Simulation summary

PET-MAD-S 1.6+D3(BJ) (machine-learned potential) run on BiScSb2Se2Te4 (space group Pm), (010) plane strained biaxially by +0.5% finished: strain energy E_s = 0.268 meV per atom, average in-plane stress (σ_xx + σ_yy)/2 (tensile > 0) = 0.260 GPa
DFT-PBEsol run on AlRuTa2 (space group Immm) (remark: without LO-TO splitting) finished: highest Γ-point phonon frequency = 307 cm^-1
DFT-PBEsol run on PtCo2FeN (space group P4/mmm) finished: volume per atom = 10.7 Å³/atom
DFT-PBEsol run on orthorhombic TiBaO3, +3.38% [100]/[001] shear strain finished: strain energy E_s = 4.475 meV per atom, shear stress = 3.583 GPa
M06-SX run on VZrSe2Te2 (space group P2/m), in the unit cell of ZrHfSe2Te2 finished: theoretical band-gap energy = 0.00 eV
PET-OMAD-S (machine-learned potential) run on LaCN2F (space group Cmcm) finished: bulk modulus K = 89 GPa
DFT-PBEsol run on Sn2GeSi7 (space group R3m) finished: volume per atom = 22.9 Å³/atom
DFT-r2SCAN run on In2Al2V2Hf (space group Imm2) finished: average distance d_avg from Al to the 9 nearest atoms = 2.769 angstrom
PBEsol+SOC run on Zn4Co2Mn (space group R-3m) finished: magnetic moment per atom = 0.61 Bohr magnetons per atom
r²SCAN+SOC run on AlInYLa (space group Imm2) finished: D(E) averaged from about 0.4 eV below to about 0.4 eV above E_F = 0.479 states/eV per atom
rVV10 run on CaBaAs2 (space group P-6m2) (remark: doubtful: it includes the strain energy of another functional's geometry) finished: formation energy per atom = -1.09 eV per atom
DFT-PBEsol run on GaRb2F5 (space group P4/mmm) finished: static k value = 6.4